{"formula": "vanadium nitride", "sg": "No. 187", "case": "vacancy-mediated zinc diffusion, replacing nitrogen, with a nitrogen-site vacancy as its partner", "xc": "r²SCAN", "remark": "a structure wasn't relaxed in its final electronic state", "Bader charge of Zn in the lowest-energy configuration [e]": -0.60, "magnetic moment of Zn in the lowest-energy state [μ_B]": 0, "defect-induced volume change upon relaxation, lowest-energy state [Å³]": 11.7, "shortest Zn-V distance in the lowest-energy state [Å]": 2.17, "shortest Zn-N distance in the lowest-energy state [Å]": 2.56}
{"formula": "the gas-phase dissociative electron attachment e⁻ + BMe2(acac) → BMe2 + acac⁻", "case": "acac: acetylacetonato", "xc": "B2GP-PLYP-D3(BJ)//ωB97X-D3(BJ)", "remark": "not checked against measurements", "thermochemical threshold at 0 K [eV]": 2.83}
{"formula": "amorphous Ga-Zn oxide (Ga:Zn = 1:5)", "case": "metal with a share of the trapped electrons at interstitial H (charge -1; with two electrons trapped on metals)", "xc": "LAK ΔSCF on r2SCAN geometries", "remark": "not checked against measurements; a learned potential made the glass; most sites may ionize in a larger cell; most sites include a lasting rearrangement of the glass; most sites are probably less stable than at charge +1", "1σ spread of the Zn 2p core-level binding-energy shift over 42 sites where that atom is Zn [eV]": 0.33}
{"formula": "clean InP(111)A-(2×2) surface", "case": "reaction Si2H6(g) → SiH3* + SiH3* (dissociative adsorption; SiH3 goes to the In atom and SiH3 to the P atom) at two bonded surface atoms (bare In and bare P), lateral cell area of 1.80 nm²", "xc": "RPBE//r2SCAN+rVV10", "remark": "not checked against measurements", "pre-reaction adsorption energy, negative when bound [eV]": 0.23, "ΔE_rxn from the separated reactants to the product [eV]": 0.28}
{"formula": "Al2O3/GaN(0001) interface", "case": "added F atom (bonded to 2 Ga at 2.06 to 2.16 Å with an angle of 121°; 1.3 Å into the GaN from the interface at the Ga face (0001) of GaN) at an N vacancy with added F (charge +2; 1.3 Å into the GaN from the interface at the Ga face (0001) of GaN) in a stack", "xc": "r2SCAN ΔSCF on HSE06 geometries", "remark": "atoms' shifts narrowly missed their lab check; one small model of the interface; the glass has partly ordered", "fluorine 1s core-electron binding energy (ref. GaN VBM, single-line experimental calibration) [eV]": 685.81}
{"formula": "amorphous In-Ga-O with In:Ga = 1:1", "case": "metal with a share of the trapped electrons at interstitial H (charge -1; with two electrons trapped on metals)", "xc": "r2SCAN ΔSCF", "remark": "not checked against measurements; a learned potential made the glass; some sites may ionize in a larger cell; some sites aren't minima in HSE06; most sites include a lasting rearrangement of the glass; most sites are probably less stable than at charge +1", "1σ spread of the In 3d core-level binding-energy shift over 47 sites where that atom is In [eV]": 0.26}
{"formula": "hexagonal lanthanum oxide", "sg": "No. 164", "case": "fluorine on the oxygen site paired with germanium on the lanthanum site (F_O–Ge_La), charge +1, spin 1/2, on the O site with 6 La at a mean 2.73 Å, about Cs symmetry, nucleus: O with 1 Ge at 1.93 Å and 3 La at 2.50 to 2.58 Å, 1.93 Å from the atom with the most spin, mean of 2 alike", "xc": "r2SCAN on HSE06 geometries", "remark": "this charge is never the stable one; in a test radical the isotropic part was over 25% off the all-electron value", "¹⁷O A_iso [MHz]": -107, "¹⁷O dipolar hyperfine coupling T (A∥ = a_iso + 2T) [MHz]": -20.2}
{"formula": "non-passivated (11-20) surface of 4H-SiC", "case": "surface C atom (bonded to 3 Si, and to C of the adsorbate; level with the adsorbate-free surface's top heavy atom) beside reacted acetylacetone (enol) (split into C5H7O2 (on C and Si) and H (on C)), areal coverage of 0.93 per square nanometer", "xc": "HSE06 ΔSCF on r2SCAN+rVV10 geometries", "remark": "other products may be lower", "C 1s core-level binding energy (CLBE, from the surface's pre-adsorption vacuum level, aligned to one measured peak) [eV]": 288.54, "C 1s chemical shift referenced to the substrate's own C 1s line [eV]": 0.64}
{"formula": "Si dangling bond back-bonded to two O atoms and one Si atom near the SiO2/Si0.75Ge0.25(110) interface (Si0.75Ge0.25 strained to Si)", "case": "1.4 Å into the amorphous SiO2 from interface 1, total charge 0, reaction: Si-H + NH3 → Si-NH2 + H2", "xc": "r²SCAN", "remark": "one path at one site in one model; an end point may not be fully relaxed; more than one step, with one saddle converged; not checked against measurements", "transition-state energy ETS referenced to the isolated neutral passivated dangling bond and NH3(g) [eV]": 1.09}
{"formula": "bare Ge(100)-p(2×2), buckled-dimer reconstruction", "case": "reaction SiH(NMe2)3 → SiH(NMe2)2* + NMe2* (dissociative adsorption), lateral cell area of 1.28 nm²", "xc": "transition-state theory on HSE06-D3(BJ)//r2SCAN+rVV10", "remark": "r2SCAN+rVV10 missed its lab check on barriers; a higher saddle may lie on the way", "lg(k/s⁻¹), adsorbed state → TS, at 100 °C": -0.1, "lg(k/s⁻¹), adsorbed state → TS, at 200 °C": 2.6, "lg(k/s⁻¹), adsorbed state → TS, at 300 °C": 4.4, "lg(k/s⁻¹), adsorbed state → TS, at 400 °C": 5.6}
{"formula": "V_O in amorphous In-Zn-O (In:Zn = 2:1 at. ratio)", "xc": "HSE06 (relaxed in HSE06)", "remark": "a learned potential made the glass; not checked against measurements", "std. dev. over sites of the lowest single-hop barrier for the vacancy to move, charge +2 [eV]": 0.23}
{"formula": "zinc-blende SiGe", "sg": "F-43m", "case": "Ir on Si's site, an ordered alloy, net spin 0 μB at charge +1 and 1 μB at charge 0", "xc": "HSE", "ΔQ in the one-dimensional configuration coordinate diagram (+1/0) [amu^½ Å]": 2.57, "ΔR_max between charge states +1 and 0 [Å]": 0.11}
{"formula": "alpha-alumina", "sg": "No. 167", "case": "magnesium on the aluminum site paired with zinc on the aluminum site (Mg_Al–Zn_Al), charge -1, spin 1/2, about C1 symmetry, nucleus: Mg with 6 O at 1.93 to 2.09 Å, part of the defect, 1.98 Å from the atom with the most spin", "xc": "r2SCAN on HSE06 geometries", "remark": "HSE06, which gave the structure, may spread the hole too far; the isotropic part lacks core polarization", "isotropic part of the ²⁵Mg hyperfine tensor [MHz]": 1.81, "anisotropic ²⁵Mg hyperfine coupling constant b (A∥ = a + 2b) [MHz]": -0.30}
{"formula": "monoclinic hafnium oxide", "case": "indium on the hafnium site paired with zirconium on the hafnium site (In_Hf–Zr_Hf), charge +1, spin 1, about C1 symmetry, nucleus: O with 2 Hf at 2.07 to 2.10 Å and 1 In at 2.08 Å, 2.77 Å from the atom with the most spin", "xc": "r2SCAN on HSE06 geometries", "remark": "in a test radical the isotropic part was over 25% off the all-electron value", "¹⁷O A_iso [MHz]": -8.84, "¹⁷O dipolar hyperfine coupling T (A∥ = a_iso + 2T) [MHz]": 4.22}
{"formula": "C vacancy near the SiO2/4H-SiC(1-100) interface", "case": "in 4H-SiC, 3.7 Å from interface 1, site coordinated by 4 Si", "xc": "HSE", "remark": "one site in one model", "spin-only total magnetic moment of the supercell, charge state +2 [μ_B]": 0.00, "nearest Si–Si spacing across the vacancy for q = +2 [Å]": 3.24}
{"formula": "amorphous Ga-Zn-O with Ga:Zn = 1:1", "case": "O atom (neighbours Ga at 1.84 Å (which has 4 O), Zn at 1.99 Å (3 O), Ga at 2.17 Å (5 O), Zn at 2.24 Å (3 O); 2.89 Å from the defect) at an O vacancy holding one H (charge -1; as H on metal; the missing O was bonded to 1 Ga and 2 Zn; nearest metals Ga at 1.7 Å, Zn at 2.0 Å, Zn at 2.3 Å, Zn at 2.8 Å and Ga at 3.6 Å)", "xc": "HSE06 ΔSCF on r2SCAN geometries", "remark": "not checked against measurements; a learned potential made the glass; it may ionize in a larger cell; metals trap two of the electrons; without the cell's charged background, about 0.2 eV higher per unit of positive charge", "core-electron binding energy shift ΔCEBE of O 1s from the O mean in the defect-free film [eV]": -0.20}
{"formula": "amorphous In-Zn-O with In:Zn = 1:1", "case": "In atom (neighbours O at 2.04, 2.11, 2.12, 2.14 and 2.28 Å; nearest metal Zn at 3.04 Å; 2.24 Å from the defect) at an O vacancy with one H 2.7 Å away (charge 0; as H on metal; the missing O was bonded to 2 In and 1 Zn; the metals nearest to the vacant site are In at 1.7 Å, Zn at 2.1 Å, In at 2.2 Å, In at 3.1 Å and Zn at 3.7 Å)", "xc": "HSE06 on r2SCAN geometries", "remark": "a learned potential made the glass; this form is never the stable one in HSE06", "s-projected atomic spin population (PAW sphere) [electrons]": 0.001, "l = 1 projected spin population in the atom's PAW augmentation sphere [electrons]": 0.002, "d contribution to the atomic spin moment inside the PAW sphere [electrons]": 0.004}
{"formula": "beta-Ga2O3", "sg": "C2/m", "case": "Ca on Ga's site next to interstitial Li, charge +1, spin 1/2, on the Ga site with 6 O at a mean 2.00 Å, about C1 symmetry", "xc": "r2SCAN on HSE06 geometries", "net spin magnetization summed over all Ca sites [electrons]": 0.00, "net spin magnetization summed over all Ga sites [electrons]": -0.02, "net spin magnetization summed over all Li sites [electrons]": 0.00, "net spin magnetization summed over all O sites [electrons]": 1.02}
{"formula": "amorphous In-Ga-Zn oxide (In:Ga:Zn = 1:3:2)", "case": "mean spectrum of 8 random O atoms, defect-free, quenched sample 7, 1 eV broadening, energy scale calibrated to ZnO's measured peak", "xc": "LAK with a full core hole on r2SCAN geometries", "remark": "such values missed their lab check; a learned potential made the glass", "O K-edge XANES onset energy at σ = 0.25 Mb [eV]": 532.49, "center of mass of the O K-edge XAS spectrum between 528 and 548 eV [eV]": 538.72, "X-ray absorption peak energy Ep (O K edge, 1st of 2 peaks) [eV]": 534.9, "O K-edge absorption peak energy (2nd of 2 peaks) [eV]": 537.5}
{"formula": "amorphous In-Ga-Zn oxide (In:Ga:Zn = 1:1:4)", "case": "O atom (bonded to 1 In and 2 Zn; 3.01 Å from the defect) at an O vacancy holding one H (charge +1; as H on metal; the missing O was bonded to 1 In, 1 Ga and 2 Zn; nearest metals Ga at 1.8 Å, Zn at 2.0 Å, In at 2.5 Å, Zn at 2.6 Å and Ga at 3.2 Å)", "xc": "LAK on r2SCAN geometries", "remark": "such values missed their lab check; a learned potential made the glass", "C_Q(¹⁷O) [MHz]": 5.11}
{"formula": "rhombohedral YOF", "sg": "R-3m", "case": "interstitial Cr", "xc": "HSE", "remark": "a lower state may be missing; less sure for a partly filled d or f shell; the carriers may be the host's own; a charge may not be stable; the host's gap may be too narrow; this method missed its lab check", "ε(4+/3+) − Ev [eV]": 0.43, "Ec − ε(4+/3+) [eV]": 6.21}
{"formula": "a shorted capacitor of tetragonal (P4mm) PbZr0.5Ti0.5O3 (001) between VN(001) electrodes", "case": "17 cation planes thick, ending in (Zr,Ti)O2, ordered alloy, rock-salt VN strained to fit the film, abrupt single-domain model", "xc": "spin-polarized r2SCAN+rVV10 on geometries relaxed without spin", "remark": "the same calculation in r2SCAN+rVV10 missed its lab check; sensitive to spin; carriers spilled into the film in r2SCAN+rVV10, so barriers and fields reflect a pinned band edge, not the interface; includes any change in the interface's bonding", "electron barrier change ΔΦn upon polarization switching (away from the electrode minus toward it) [eV]": 1.02}
{"formula": "SiH4_ads + Br_ads → SiH3_ads + HBr_ads on mixed Si/Ti-terminated C54-TiSi2(131) (a < b < c)", "xc": "rev-vdW-DF2", "remark": "not checked against measurements", "ΔrE for separately adsorbed species [eV]": 1.08}
{"formula": "reaction ScCp3(g) + SiH4(g) → ScSi(s) + 3 CpH(g) + 1/2 H2(g)", "xc": "ωB97M(2) with measured sublimation enthalpies and rev-vdW-DF2's formation energy of the solid", "remark": "the same calculation in ωB97M-V missed its lab check", "enthalpy of reaction at 298 K [eV]": 1.61}
{"formula": "InAs (F-43m) with Y on 3.12% of the In sites (5.6×10²⁰ cm⁻³)", "case": "periodic array of neutral dopants, at the undoped r2SCAN+rVV10 lattice, no spin-orbit coupling", "xc": "LAK on r2SCAN geometries", "remark": "the same calculation in HSE06 missed its lab check", "calculated Δ(EC − EV) on doping for the host-like band edges [eV]": 0.141}
{"formula": "normal spinel magnesium aluminate", "case": "cobalt at an interstitial site (Co_i)", "xc": "r²SCAN", "Bader charge on Co for defect charge state q = +4 [e]": 1.62, "Bader charge on Co for defect charge state q = +3 [e]": 1.39, "Bader charge on Co for defect charge state q = +2 [e]": 1.25, "Bader charge on Co for defect charge state q = +1 [e]": 0.67, "Bader charge on Co for defect charge state q = 0 [e]": -0.16, "Bader charge on Co for defect charge state q = -1 [e]": -0.76}
{"formula": "elementary step *SiI3N(CH3)2 → *SiI2N(CH3)2 + *I on tetragonal-phase MoSi2(110) with mixed Mo/Si termination", "xc": "harmonic transition-state theory on r2SCAN+rVV10//rev-vdW-DF2", "remark": "the same calculation in rev-vdW-DF2 missed its lab check on barriers; only an estimate, as no saddle converged; further bonds break past the saddle", "log10 of the forward rate constant in s⁻¹ at 200 °C": 11.2, "log10 of the forward rate constant in s⁻¹ at 300 °C": 11.4, "log10 of the forward rate constant in s⁻¹ at 400 °C": 11.5, "log10 of the reaction probability per incident gas molecule at 300 °C": 0.0}
{"formula": "bare Ru(0001) substrate", "case": "ordered monolayer of the phosphonic acid C12H27O3P (R-PO(OH)2 → RPO3H* + ½ H2, R = dodecyl), grafting density 3.17 molecules/nm², 1 per simulation cell", "xc": "rev-vdW-DF2", "remark": "not checked against measurements", "average reaction energy per adsorbate (uncoated surface and gas as reference, negative = favourable) [eV]": -2.89, "monolayer formation energy per unit area from the uncoated surface and the gas (negative if favourable) [eV/nm²]": -9.2, "work function of the bare surface [eV]": 5.34}
{"formula": "thermal ALD of Ir on Ir(100) from Ir(EtCp)(cod), then O2", "case": "doses: 10 Pa for 2 s then 100 Pa for 10 s, with 5 s purges, cod: 1,5-cyclooctadiene", "xc": "a mean-field microkinetic model on r2SCAN+rVV10//rev-vdW-DF2 (worse than guessing on published processes)", "remark": "this model missed its lab check; the model has no sink for the precursor's carbon, so any that stays limits growth; self-limited growth", "net Ir gain per ALD cycle at a substrate temperature of 300 °C [atoms/nm²]": 1.9, "net Ir gain per ALD cycle at a substrate temperature of 400 °C [atoms/nm²]": 1.8}
{"formula": "monoclinic zirconia", "case": "carbon on the oxygen site paired with hafnium on the zirconium site (C_O–Hf_Zr), charge +4, at a 3-fold site of O, C1 symmetry, local vibrational mode: the 2nd highest of 3, an asymmetric O-C-O stretch", "xc": "r²SCAN", "remark": "the structure may be metastable in r2SCAN", "fraction of the mode's kinetic energy localized on the defect's C atom": 0.65, "normalized kinetic energy distribution (KED) weight in the mode for a neighboring O atom 1.32 Å away from the defect's C": 0.24, "normalized kinetic energy distribution (KED) weight in the mode for a neighboring O atom 1.30 Å away from the defect's C": 0.09}
{"formula": "amorphous In-Ga-Zn oxide (In:Ga:Zn = 2:1:1)", "case": "Zn atom (bonded to 4 O; 3.74 Å from the defect) at an O vacancy with one H 3.1 Å away (charge -1; as H on metal; the missing O was bonded to 1 Ga and 2 Zn; the metals nearest to the vacant site are Zn at 1.6 Å, Ga at 1.6 Å, Zn at 2.2 Å, Zn at 2.6 Å and In at 3.3 Å)", "xc": "r²SCAN", "remark": "not checked against measurements; a learned potential made the glass; the structure isn't a minimum in HSE06; it may ionize in a larger cell; metals trap two of the electrons, and in HSE06 such forms are almost never as stable as charge +1; without the cell's charged background, about 0.2 eV higher per unit of positive charge; with the core hole its sign may differ", "initial-state Zn 1s core-level binding energy shift relative to the Zn average in the defect-free film [eV]": 0.20, "initial-state zinc 1s core-electron binding energy minus that of the same atom without the defect [eV]": 0.03}
{"formula": "interstitial hydrogen in amorphous InGaZnO4", "case": "model 1 (168 atoms/cell)", "xc": "HSE06 (relaxed in HSE06) + transition-state theory with r2SCAN prefactors", "remark": "a learned potential made the glass; the activation energy is too high, to judge by measurements", "defect diffusivity at 100 °C in charge state +1, as log10(D in cm²/s)": -17.6, "defect diffusivity at 200 °C in charge state +1, as log10(D in cm²/s)": -14.0, "defect diffusivity at 300 °C in charge state +1, as log10(D in cm²/s)": -11.6}